DFT results

Mg6CdZnO8 (space group C2/m); DFT-PBE; shortest Zn–neighbor distance in the first coordination shell: 2.201 Å; first-shell Zn bond distance (max.): 2.260 Å
monoclinic magnesium cadmium zinc telluride (MgCd2ZnTe4) (space group Cm, No. 8); DFT (r2SCAN); shortest Zn–neighbor distance in the first coordination shell: 2.655 Å; first-shell Zn bond distance (max.): 2.705 Å
monoclinic Ca2ZnGe3H2 (space group Pm, No. 6); DFT-PBE; shortest Zn–neighbor distance in the first coordination shell: 1.748 Å; first-shell Zn bond distance (max.): 1.748 Å
monoclinic Zn4S3Te (space group Cm, No. 8); DFT (r2SCAN); shortest Zn–neighbor distance in the first coordination shell: 2.331 Å; first-shell Zn bond distance (max.): 2.581 Å
Hg2ZnTe3 (space group C2); DFT-PBE; shortest Zn–neighbor distance in the first coordination shell: 2.686 Å; first-shell Zn bond distance (max.): 2.765 Å
monoclinic magnesium cadmium zinc oxide (MgCdZn2O4) (space group Cm, No. 8); DFT-PBEsol; shortest Zn–neighbor distance in the first coordination shell: 1.952 Å; first-shell Zn bond distance (max.): 2.023 Å
monoclinic magnesium zinc oxide (Mg5ZnO6) (space group C2/m, No. 12); DFT-PBEsol; shortest Zn–neighbor distance in the first coordination shell: 2.132 Å; first-shell Zn bond distance (max.): 2.134 Å
CdZn2O3 (space group Cm); DFT-PBEsol; shortest Zn–neighbor distance in the first coordination shell: 1.931 Å; first-shell Zn bond distance (max.): 2.037 Å
monoclinic zinc cadmium bismuth oxide (ZnCdBi4O12) (space group Pm, No. 6); DFT-PBE; shortest Zn–neighbor distance in the first coordination shell: 2.092 Å; first-shell Zn bond distance (max.): 2.238 Å
monoclinic zinc vanadium oxide (ZnV2O6) (space group C2, No. 5); DFT-PBE (remark: doubtful: this method may have relaxed the cell to another structure than the given one); shortest Zn–neighbor distance in the first coordination shell: 1.947 Å; first-shell Zn bond distance (max.): 1.964 Å
MgZnO2 (space group Cm); DFT-PBEsol; shortest Zn–neighbor distance in the first coordination shell: 1.959 Å; first-shell Zn bond distance (max.): 1.992 Å
monoclinic cadmium zinc oxide (CdZn3O4) (space group Cm, No. 8); DFT-PBEsol; shortest Zn–neighbor distance in the first coordination shell: 1.945 Å; first-shell Zn bond distance (max.): 2.022 Å